We ran DFT (r2SCAN) on tetragonal Fe2CoCu2Al4 [I4/mmm] and found that its formation energy is -0.3 eV atom⁻¹.
When Zr2P3S [P4mm] is calculated with r2SCAN+rVV10, the free-carrier plasma frequency along the direction where it is highest is 5.99 eV and the largest minus smallest principal plasma frequency is 4.85 eV.
When SrCrO3 [P4/mmm] (double counting: following, kelvin: 600) is calculated with PBEsol+DMFT at 600 K, paramagnetic, the DMFT-calculated electronic gap of the paramagnet is 0.0 eV, the m*/m_band (DMFT) is 3.4, the Sommerfeld parameter γ per f.u. in dynamical mean-field theory (DMFT) is 27.7 mJ/(mol K²), the largest dynamically screened local magnetic moment along a single axis in the paramagnetic phase (DMFT) is 1.7 Bohr magnetons and the largest instantaneous local magnetic moment along one axis from DMFT is 2.28 Bohr magnetons.
We ran r2SCAN+rVV10 on monoclinic CoSe2Cl2 [P2/m] and found that its net magnetic moment μ is 0.0 μ_B/atom.